Simulation summary

gas-phase protolysis ScCp2Cl + CH3CH2OH → Sc(CH3CH2O)Cp2 + HCl by ωB97X-D3(BJ) -> length of the newly formed Sc–O bond in the first product 1.90 Å, MBO(Sc–O) for the new bond in the first product 0.92, Hirshfeld charge of Sc in the first product 0.49 e, new H–Cl bond length in the second product 1.28 Å, Mayer bond order of the new H-Cl bond in the second product 0.99